Task: estimate the MACE-MPA-0 (machine-learned potential) result for Ni3Si (Pm-3m) (+6.75% shear strain between [110] and [001]) (remark: without LO-TO splitting).
Answer: top optical phonon 321 cm-1

Task: estimate the DFT-r2SCAN result for ZrPd₆In (P4/mmm, tetragonal).
Answer: resistivity from phonons at 300 K (in the basal plane) 7.098 μΩ cm, resistivity from phonons at 300 K (along c) 11.89 μΩ cm, electron-phonon coupling constant λ 0.083 and electrons' mean free path at 300 K 35.88 nm

Q: What does AM05 give for MgAg2SiSe2S2 (Pc)?
A: The volume is 23.4 Å³/atom.

Task: estimate the DFT-r2SCAN result for Ba₂Zn₂AsSbF₂ (P4mm, tetragonal) (uniaxial strain ε = -1% along [100]).
Answer: volume 22.7 Å³/atom